1. monoclinic Al6As5P in C2: vdW-DF-cx electron effective mass 0.30 m_e
2. triclinic C2Ge5Si5 in P1, neutral Li in an interstitial position, supercell size: 48 atoms: HSE06 hybrid DFT density of states within about 0.4 eV of the Fermi energy 0.083 states/eV per atom
3. wurtzite AsIn, Si on the As site, doped with 6.25% silicon: DFT-LDA (remark: doubtful) net μ_spin per cell 0.000 μ_B, maximum local spin moment 0.000 μ_B
4. orthorhombic AsGa3NSb(100) in Imm2, t_film = 7.5 Å: HSE06 hybrid DFT density of states within about 0.2 eV of the Fermi energy 0.093 states/eV per atom
5. Na3GaF6 in R-3, neutral F interstitial, 30-atom cell, from the pure elements: SevenNet-0 (machine-learned potential) E_form 0.13 eV
6. cubic AgCo4Nb in F-43m, neutral antisite Nb on the Ag sublattice, 24-atom simulation cell, with respect to the elemental phases: HSE06 hybrid DFT (remark: doubtful: it includes the strain energy of another functional's geometry) E_form -1.58 eV
7. monoclinic CdPb4Se2Te3 in Cm, P on the Se site (next to 3 Cd and 3 Pb), 1 in every 6 substituted: DFT (PBEsol) calculated largest energy gap near the Fermi level 0.384 eV, calculated energy gap between occupied and unoccupied states 0.000 eV
8. monoclinic Mo2SSeTe2 in C2/m, two-dimensional (2D) nanosheet, 2-layer slab: r2SCAN meta-GGA EA 3.43 eV
9. tetragonal CuF3Tl in I4/mcm: HSE06 hybrid DFT density of states within about 0.4 eV of the Fermi energy 0.170 states/eV per atom
10. Sc6C2Bi3 in I4/mmm, (101) surface, 4.3 Å film: DFT-LDA (remark: doubtful: it includes the strain energy of another functional's geometry) E_surf 1.12 J/m^2
11. tetragonal Cu4Ni(110) in I4/m, t_film = 4.0 Å: r2SCAN meta-GGA E_surf 1.98 J/m^2
12. monoclinic Ge5S2Se2Te in Cm: SCAN+rVV10 calculated largest energy gap near the Fermi level 0.288 eV, calculated energy gap between occupied and unoccupied states 0.288 eV